Calculated properties

DFT-r2SCAN run on L10 CuAu (P4/mmm), neutral Cu vacancy, Cu-rich finished: unrelaxed formation energy = 0.55 eV, change of net moment = 0.0 μB
DFT-r2SCAN run on FeSi-type manganese monosilicide, neutral Si vacancy, in the silicon-rich limit finished: unrelaxed formation energy = 2.22 eV, change of net moment = 3.6 μB
DFT-r2SCAN run on HfMn6Sn6 (P6/mmm), neutral Mn vacancy, in the manganese-rich limit finished: unrelaxed formation energy = 0.66 eV, change of net moment = 3.3 μB